Simulation summary

1. gaseous Ru(CO)3(CNMe), name: tricarbonyl(methyl isocyanide)ruthenium: G0W0@ωB97X-D3(BJ)//ωB97X-D3(BJ) (remark: not checked against measurements) binding energy of occupied level 13 counted down from the HOMO, degenerate levels counted once 18.6 eV, binding energy of occupied level 14 counted down from the HOMO, degenerate levels counted once 19.1 eV, binding energy of occupied level 15 counted down from the HOMO, degenerate levels counted once 25.6 eV, binding energy of occupied level 16 counted down from the HOMO, degenerate levels counted once 30.5 eV, binding energy of occupied level 17 counted down from the HOMO, degenerate levels counted once 33.9 eV
2. gaseous TaCl4(NH2), name: amidotetrachlorotantalum: G0W0@ωB97X-D3(BJ)//ωB97X-D3(BJ) (remark: not checked against measurements) binding energy of occupied level 13 counted down from the HOMO, degenerate levels counted once 25.4 eV, binding energy of occupied level 14 counted down from the HOMO, degenerate levels counted once 27.2 eV
3. gaseous HfCp2F2, name: bis(cyclopentadienyl)difluorohafnium: G0W0@ωB97X-D3(BJ)//ωB97X-D3(BJ) (remark: not checked against measurements) binding energy of occupied level 13 counted down from the HOMO, degenerate levels counted once 14.1 eV, binding energy of occupied level 14 counted down from the HOMO, degenerate levels counted once 14.5 eV, binding energy of occupied level 15 counted down from the HOMO, degenerate levels counted once 17.9 eV, binding energy of occupied level 16 counted down from the HOMO, degenerate levels counted once 18.3 eV, binding energy of occupied level 17 counted down from the HOMO, degenerate levels counted once 22.9 eV, binding energy of occupied level 18 counted down from the HOMO, degenerate levels counted once 27.4 eV
4. gaseous YCl2(NEtMe), name: dichloro(ethylmethylamido)yttrium: G0W0@ωB97X-D3(BJ)//ωB97X-D3(BJ) (remark: not checked against measurements) binding energy of occupied level 13 counted down from the HOMO, degenerate levels counted once 16.2 eV, binding energy of occupied level 14 counted down from the HOMO, degenerate levels counted once 19.5 eV, binding energy of occupied level 15 counted down from the HOMO, degenerate levels counted once 21.7 eV, binding energy of occupied level 16 counted down from the HOMO, degenerate levels counted once 23.5 eV, binding energy of occupied level 17 counted down from the HOMO, degenerate levels counted once 24.3 eV, binding energy of occupied level 18 counted down from the HOMO, degenerate levels counted once 27.3 eV